According to PET-OMAD-S (machine-learned potential), a (110) slab of IrRh (Pmmm) (8.9-Å-thick slab) has a surface energy σ of 2.41 J/m^2.

According to HSE06@PBE, a (11-20) slab of Al3As2Sb (P3m1) (10.3-Å-thick slab) has an electron affinity (EA) of 4.28 eV.